Simulation summary

compound; space group; case; method; remark; quadrupole coupling constant e²qQ/h of ⁷⁵As [MHz]
zincblende gallium(III) arsenide; F-43m, cubic; Pd_Ga center, charge -1, spin 1, about C3v symmetry, nucleus: As with 4 Ga at 2.44 to 2.45 Å, 6.25 Å from the atom with the most spin, mean of 3 alike; r2SCAN on HSE06 geometries; "the ground state is unsure; sensitive to the k-mesh; rough, as it's sensitive to the k-mesh"; -8.32